Computed values

According to HSE06 on r²SCAN geometries, an O atom (bonded to 2 Ga and 2 Zn; to 2 Ga and 1 Zn without the defect; 3.68 Å from the defect) at interstitial H (charge +1; as a hydroxyl; nearest metals Ga at 2.4 Å, Ga at 2.5 Å, Zn at 2.8 Å, Zn at 2.9 Å and Zn at 3.3 Å) in amorphous ternary oxide containing gallium and zinc in a mole ratio of 2 to 1 (remark: such values missed their lab check; a learned potential made the glass; includes a lasting rearrangement of the glass) has a ¹⁷O C_Q of 3.48 MHz.